DFT results

periodic stack of TiO2 and SnO2 (100) layers sharing one rutile lattice, alternating 5 and 1 cation planes, zero stress by HSE06 on r²SCAN+rVV10 geometries (remark: not checked against measurements; the rutile cell can't hold a distortion that may lower it) → total energy referenced to 0.833 rutile-phase TiO2 plus 0.167 rutile-phase SnO2 37.4 meV per formula unit